Computed values

crystal, case, method, remark, half the slab's total excess 2D stress along the 7.14 Å lattice vector (tensile positive) [N/m], excess in-plane normal force per unit width per face perpendicular to the 7.14 Å cell edge (positive in tension) [N/m], magnitude of the excess shear stress per face along the 7.14 Å cell edge [N/m]
"slab model of the orthorhombic Pca21 Hf0.5Zr0.5O2 (111) surface (free-standing, 5 cation layers)", "P ∥ c, alternating Hf/Zr planes, 1 HF(ads)/45 Å² on each face", r2SCAN+rVV10, not checked against measurements; includes the effect of the field from its faces' net charge, 1.11, 1.24, 0.30